DFT results

Within DFT (PBE), the (010) surface of SnGeSiN₄ [P2₁/m, No. 11] (slab thickness = 6.3 Å) is found to have a calculated band gap of 0.63 eV. Within DFT (PBEsol), the (100) surface of SnSi₄C₃Ge₂ [I-4m2, No. 119] (slab thickness = 5.2 Å) is found to have an electronic density of states near the Fermi level (within about 0.2 eV) of 0.283 states/eV per atom. A neutral Al vacancy in InAlSb2 [P3m1] (36-atom cell) was studied in DFT (PBEsol), where its mean radial displacement of the defect's first coordination shell (positive outward) equals -0.377 Å and its maximum host-atom displacement Δr_max equals 1.131 Å. Within DFT (LDA), Fe₂SSe [P4mm, No. 99] is found to have an electronic density of states near the Fermi level (within about 0.2 eV) of 0.637 states/eV per atom and an average band velocity magnitude at E_F of 2.758 10⁵ m/s. The (110) surface of PtNiAl₂ [P4/mmm, No. 123] (slab thickness = 8.4 Å) was studied in DFT (PBEsol), where its E_vac − E_F equals 4.84 eV. A sheet of ZrSnS2Se2 [P2/m] (3 layers) was studied in DFT (LDA) (remark: doubtful), where its electronic density of states near the Fermi level (within about 0.2 eV) equals 0.207 states/eV per atom. GeZrO₄ [P2₁/m, No. 11] was studied in MACE-MPA-0 (machine-learned potential), where its E_form equals -2.57 eV per atom. The (010) surface of Nb₂AsP [Imm2, No. 44] (slab thickness = 5.1 Å) was studied in DFT (LDA), where its electronic density of states near the Fermi level (within about 0.2 eV) equals 0.919 states/eV per atom. Within DFT (PBEsol), the (100) surface of rutile-type SiO₂ (slab thickness = 10.6 Å) is found to have a surface energy of 1.58 J m-2. Experimentally, SiO2 (amorphous) has a mean surface energy of 0.27 J/m² (surface enthalpy). Within DFT (PBEsol), Ta₅NbN₆ [P-62m, No. 189] is found to have an E_form of -1.37 eV per atom. The (110) surface of Ti₂CuAl [Pmmm, No. 47] (slab thickness = 7.0 Å) was studied in DFT (PBE), where its electronic density of states near the Fermi level (within about 0.2 eV) equals 1.193 states/eV per atom. Within DFT (PBEsol), a nitrogen-on-oxygen substitution in KSrCO₃F [P-6m2, No. 187] (sublattice concentration 1/18) is found to have a net μ_spin per cell of 1 μB and a maximum atom-resolved spin moment of 0.327 μB. Within MACE-MPA-0 (machine-learned potential), the (11-20) surface of In₂Al₃Sb₅ [R3m, No. 160] (slab thickness = 4.5 Å) is found to have a surface energy of 0.39 J m-2. Within MACE-MPA-0 (machine-learned potential), a neutral oxygen vacancy (2-fold site) in BaAl₂B₂O₇ [R32, No. 155] (48-site supercell, all Δμ = 0 relative to the elemental phases) is found to have an E_f of 5.81 eV. Within r2SCAN+D3(BJ), InS [P6₃/mmc, No. 194] is found to have a conduction-band effective mass of 0.18 m0. In the lab, InS (orthorhombic, Pnnm) shows an electron mass of 0.4 m_e. Within hybrid DFT (HSE06), InGa₂AlP₄ [P-4m2, No. 115] is found to have a calculated largest energy gap near the Fermi level of 2.150 eV and a calculated highest occupied to lowest unoccupied eigenvalue gap of 2.150 eV. Within PET-OMat-S (machine-learned potential), Cd₄S₃Te [P3m1, No. 156] is found to have a V/N of 28.5 A^3/atom. The (010) surface of Mg₃NiC₄ [Immm, No. 71] (slab thickness = 6.5 Å) was studied in DFT (PBE), where its E_vac − E_F equals 4.27 eV. Within DFT (PBEsol), a (110)-oriented film of MgZnO₂ (~8 Å thick ({100} of the parent cubic lattice), outermost Zn replaced by Hg) is found to have a mean NN distance of 2.088 Å, a vertical height h between the lowest and highest atoms of 7.903 Å and a minimum distance d_min from a substitution site to any atom in the rest of the slab of 2.173 Å. Within DFT (LDA), a neutral germanium vacancy (site 1 of 5) in SiGe [Cm, No. 8] (supercell of 30 atoms, under germanium-rich conditions) (remark: doubtful: it includes the strain energy of another functional's geometry) is found to have an E_f of 3.36 eV. An aluminum-on-germanium substitution (site 4 of 4) in SiGe₇ [Cmm2, No. 35] (1-in-28 doping, with -1% equibiaxial strain parallel to (110)) was studied in PET-OMat-S (machine-learned potential), where its substitution energy equals 0.28 eV. A neutral strontium vacancy in NaCl-type SrS (supercell size: 32 atoms) was studied in DFT (PBE), where its mean radial displacement of the defect's first coordination shell (positive outward) equals 0.112 Å and its maximum host-atom displacement Δr_max equals 0.112 Å. The (110) surface of Mn₂NiAu [P4/mmm, No. 123] (slab thickness = 6.3 Å) was studied in DFT (PBE), where its E_vac − E_F equals 4.45 eV. CrNiTe2 [Imm2] was studied in SevenNet-l3i5 (machine-learned potential), where its V/N equals 20.2 A^3/atom.